Calculated properties

Task: estimate the HSEsol result for fcc Cu.
Answer: bulk modulus 148 GPa
In the lab, Cu (Fm-3m) shows a bulk modulus of 137.8 GPa.